Simulation summary

Rb4Ta3NbO12 (Im-3m) | r2SCAN meta-GGA (remark: without LO-TO splitting) | highest optical phonon frequency at Γ: 837 cm^-1
Ag4Al (Immm), at 15 GPa | r2SCAN meta-GGA (remark: without LO-TO splitting) | highest optical phonon frequency at Γ: 272 cm^-1